Computed values

Q: What does rev-vdW-DF2 give for the reaction CH3CH* → CH2CH* + H* on Si-terminated IrSi(011) (axes b < a < c)?
A: The C-H distance in the transition state (breaking bond) is 1.60 Å, the magnitude of the transition state's imaginary frequency (rigid slab) is 790 cm-1, the net Bader charge on the adsorbate in the transition state is -0.66 e and the zero-point correction to the forward barrier is -0.19 eV.

Q: What does r²SCAN+rVV10 give for t-Hf₀.₅Zr₀.₅O₂ (P42/nmc) with 3.12% N on the anion sites and 1.56% compensating O vacancies (per O site) (0% biaxial strain relative to the polar phase's (001) plane, lowest-energy orientation for this phase, one Hf₁₆Zr₁₆O₆₁N₂ SQS cell) (remark: the tetragonal cell is distorted, and is tetragonal only on average)?
A: The mean Born effective charge of Hf is 5.24 e, the mean Born effective charge of Zr is 5.33 e, the mean Born effective charge of O is -2.67 e and the mean Born effective charge of N is -3.27 e.

Q: What does optB88-vdW//rev-vdW-DF2 give for CHOH* dissociation into CH* and OH* on Ru(0001) (remark: not checked against measurements)?
A: The reaction energy (each species adsorbed separately) is -1.22 eV.

Q: What does r²SCAN+rVV10 give for hydroxylated β-Ga2O3(010), with 5.8 terminal OH and 5.8 bridging OH per nm², after replacing 11.6 OH per nm² by Br (1.37 nm² cell) (remark: a rebuilt layer, which a real surface needn't reach; from a provisional projection)?
A: The mean ICOHP of the intact back bonds to O before the modification (surface Ga bonded to 1 Br of the added atoms) is -5.53 eV and the mean ICOHP of the intact back bonds to O after the modification (surface Ga bonded to 1 Br of the added atoms) is -5.50 eV.

Task: estimate the RPBE result for substitutional Ni on the Si site at the Σ3 (111)[11̄0] symmetric tilt grain boundary in NiSi₂ (fluorite structure) (a single antisite in a boundary cell of area 0.88 nm²) (remark: not checked against measurements).
Answer: Rice-Wang change in the work of separation per antisite atom (negative if embrittling) (antisite atom at its most stable site on either fracture surface) -0.93 eV

Q: What does RPBE give for the Σ33(714)[112̄] STGB in an fcc iridium bicrystal (remark: not checked against measurements)?
A: The work of separation is 3.71 J/m².

Task: estimate the optB88-vdW//rev-vdW-DF2 result for adsorbed CH₂CHCCH on the Si-terminated (011) facet of PtSi (axes chosen so that b < a < c) (remark: the same calculation in rev-vdW-DF2 missed its lab check on binding energies).
Answer: harmonic free energy of adsorption at 10 Pa (200 °C) -1.40 eV, harmonic free energy of adsorption at 10 Pa (300 °C) -1.10 eV and harmonic free energy of adsorption at 10 Pa (400 °C) -0.82 eV

Task: estimate the RPBE//r²SCAN+rVV10 result for the removal of one surface atom as SiCl3(g) on Si(100)-(2×1), with one H on each dimer atom, after adsorbing 5.1 HCl per nm² (1.18 nm² cell) (remark: not checked against measurements; a rebuilt layer, which a real surface needn't reach; an upper bound).
Answer: removal energy (at the easiest site found, with any ligands taken from the surface) 2.26 eV

Task: estimate the rev-vdW-DF2 result for solid Ge3NH9 (SMILES [GeH3][N]([GeH3])[GeH3]) (molecular crystal, P1̄ symmetry, primitive-cell Z = 2, hypothetical structure with the Si analogue as template).
Answer: density 2.365 g/cm³ and lowest optical phonon wavenumber at Γ 22 cm-1

Task: estimate the B2GP-PLYP-D3(BJ)//ωB97X-D3(BJ) result for the polar dissociation of an isolated CClBr₂ molecule to CClBr⁺ and Br⁻ by electron impact (remark: not checked against measurements).
Answer: thermochemical threshold energy at 0 K 7.91 eV

Q: What does PBEsol ΔSCF on r²SCAN+rVV10 geometries give for a surface Si atom (bonded to 4 O; 1.0 Å below the surface's top heavy atom; one of 4 alike) of α-cristobalite SiO2(101) with 4.9 Si-H per nm² (remark: its lab check passed, but had no case like this)?
A: The core-level Si 2p3/2 binding energy (from the vacuum level, calibrated to one measured line) is 108.16 eV and the core-level Si 2p3/2 binding-energy shift (relative to the substrate's own line) is 0.03 eV.

Q: What does r²SCAN+rVV10//rev-vdW-DF2 give for SiH3CH3 adsorbed on Si-terminated tetragonal MoSi2(112) (remark: the same calculation in rev-vdW-DF2 missed its lab check)?
A: The adsorption energy (negative if bound) is -0.32 eV and the formation energy (against CH4(g), SiH4(g) and H2(g)) is -0.06 eV.

Task: estimate the DFT-PBEsol result for N(Ge) in germanium-I (tetrahedral T_d configuration in the +1 charge state, lattice fixed at experimental values).
Answer: mean distance from N to 4 Ge neighbours (for the defect's N, 64-site cell, one k-point) 2.126 Å

Q: What does DFT-r2SCAN give for an O atom (bonded to 2 In and 2 Zn; 3.17 Å from the defect) at an O vacancy holding one H (charge +1; as H on metal; the missing O was bonded to 1 In, 1 Ga and 1 Zn; nearest metals In at 2.0 Å, Zn at 2.0 Å, Ga at 3.4 Å, In at 3.6 Å and Zn at 4.1 Å) in low-density non-crystalline InGaZnO₄ (mass density 4.75 g/cm³) (remark: not checked against measurements; a learned potential made the glass; without the cell's charged background, about 0.2 eV higher per unit of positive charge; with the core hole its sign may differ)?
A: The initial-state O 1s binding-energy shift (relative to its element's mean in the defect-free film) is 0.30 eV and the initial-state O 1s binding-energy shift (relative to the same atom without the defect) is 0.02 eV.

Task: estimate the r²SCAN+rVV10 result for one Ti atom on free-standing pristine monolayer h-BN (where it lands, in a periodic sheet of 72 atoms).
Answer: highest filled level relative to the vacuum (on the atom's side) -3.23 eV and lowest empty level relative to the vacuum (on the atom's side) -1.79 eV

Q: What does LAK on r²SCAN geometries give for a Zn atom (with a share of the trapped electrons; neighbours O at 2.03, 2.10 and 2.18 Å; nearest metal Ga at 2.50 Å; 4.5 Å from the defect) at interstitial H (charge -1; as a hydroxyl; nearest metals Zn at 2.5 Å, In at 2.7 Å, In at 2.8 Å, Ga at 2.9 Å and Zn at 2.9 Å) in amorphous In-Ga-Zn-O (In:Ga:Zn = 2:2:1) (remark: such values missed their lab check; a learned potential made the glass; it may ionize in a larger cell; metals trap two of the electrons, and in HSE06 such forms are almost never as stable as charge +1; includes a lasting rearrangement of the glass)?
A: The quadrupole coupling C_Q of ⁶⁷Zn is 17.0 MHz and the field-gradient asymmetry η is 0.54.

Task: estimate the r²SCAN+rVV10 result for a t-Hf₀.₅Zr₀.₅O₂ (001) slab in vacuum (P42/nmc, 6 cation layers) (1 O replaced (2 F for each) per 26 Å² surface cell per side, layer-by-layer Hf/Zr ordering, indices of the 3.6 × 3.6 × 5.2 Å bulk cell) (remark: not checked against measurements; the film left that phase as it relaxed, and what it became depends on the search).
Answer: spacing between cation layers 1 and 2 (counted from the surface, mean of both faces) 2.665 Å, spacing between cation layers 2 and 3 (counted from the surface, mean of both faces) 2.677 Å and spacing between cation layers 3 and 4 (counted from the surface, mean of both faces) 2.664 Å

Q: What does r²SCAN+rVV10 give for w-GaN with 33.3% Sc on the cation sublattice, ordered as complete columns parallel to c (unstrained single-domain Ga₃₂Sc₁₆N₄₈ supercell) (remark: this method missed its lab check)?
A: The piezoelectric constant d33 is 10.4 pm/V, the piezoelectric constant d31 is -4.2 pm/V, the piezoelectric constant d15 is -3.6 pm/V and the piezoelectric constant d33,f of a clamped film (along c) is 6.30 pm/V.

Task: estimate the PBE0-D3(BJ)//ωB97X-D3(BJ) result for gaseous α-terpinene (name: 1-isopropyl-4-methyl-1,3-cyclohexadiene).
Answer: vertical ionization energy 7.40 eV and adiabatic ionization energy 7.11 eV

Task: estimate the DD-r²SCAN result for Pb on Si's site in beta-Si3N4 (space group P63/m) (in its lowest form at each charge) (remark: not checked against measurements).
Answer: relaxation volume (charge -2, Fermi level at the valence band top) 11.7 Å³, relaxation volume (charge -2, Fermi level at the conduction band bottom) 7.2 Å³, slope of the formation energy with tensile biaxial strain in the (001) plane (charge -2, Fermi level at the valence band top) -418 meV/%, slope of the formation energy with tensile strain under uniaxial stress along [100] (charge -2, Fermi level at the valence band top, minimum over orientations) -295 meV/% and slope of the formation energy with tensile strain under uniaxial stress along [100] (charge -2, Fermi level at the valence band top, maximum over orientations) 38 meV/%

Task: estimate the r²SCAN+rVV10//rev-vdW-DF2 result for the reaction BOCH(CH2N(CH3)2)(CH3)* → dmap* + B* on Ni(111) (dmap: 1-dimethylamino-2-propoxide) (remark: not checked against measurements).
Answer: reaction energy (each species adsorbed separately) 0.98 eV

Task: estimate the scalar-relativistic CCSD(T) result for an isolated Mg⁰–K⁰ atom pair (lowest-energy spin-unrestricted solution found) (remark: unlike r2SCAN's).
Answer: net number of unpaired spins (0.6 Å apart) 1

Task: estimate the rev-vdW-DF2 result for CHCHCHCHC/IrAl(110) with mixed Al/Ir termination.
Answer: shortest bond from adsorbate C to surface Al 1.94 Å, shortest bond from adsorbate C to surface Ir 2.04 Å, longest C-C bond length within the adsorbate 1.48 Å and C-H bond length within the adsorbate 1.10 Å

Q: What does RPBE on r²SCAN+rVV10 geometries give for lone Pt atom on a substrate-free h-BN monolayer having a single vacancy at an N site (remark: not checked against measurements; leaving the opening costs more)?
A: The barrier to pass through the sheet from where it lands (from above) is 4.14 eV and the barrier to pass through the sheet from where it lands (from below) is 4.14 eV.